When the (101) surface of Ta3SeS8 (space group P21/m) is calculated with r2SCAN+rVV10 (remark: perhaps lowered by a distortion), the E_surf is 0.35 J/m2. When NbMoN (space group I41md) is calculated with DFT-r2SCAN, the shear modulus is 154 GPa and the elastic modulus is 390 GPa.